Simulation summary

| crystal | symmetry | system | theory | remark | result |
|---|---|---|---|---|---|
| PdNb₂S₆ | - | free-standing 2D crystal, +1.2% biaxial strain in its plane | PBEsol | - | near-Fermi-level density of states (DOS, window half-width ≈ 0.2 eV) 0.166 states/eV per atom |
| SrCaZrMnO₆ | Pmmm, No. 47 | - | PBEsol | doubtful | near-Fermi-level density of states (DOS, window half-width ≈ 0.2 eV) 0.057 states/eV per atom; spin polarization around the Fermi energy 99.80 % |
| Pt | Fm3̄m, No. 225 | - | PW91 | - | near-Fermi-level density of states (DOS, window half-width ≈ 0.2 eV) 1.784 states/eV per atom; ⟨vF⟩ 4.280 10⁵ m/s |
| IrCu₃ | Cmmm, No. 65 | at 8 GPa | PBEsol | - | near-Fermi-level density of states (DOS, window half-width ≈ 0.2 eV) 0.531 states/eV per atom; ⟨vF⟩ 5.229 10⁵ m/s |